First-principles data

* Re2PdO8 (C2/c, #15): vdW-DF3-opt2 formation energy -1.41 eV per atom
* Sn3PbO8 (Immm, #71): r²SCAN+rVV10 calculated band gap 0.93 eV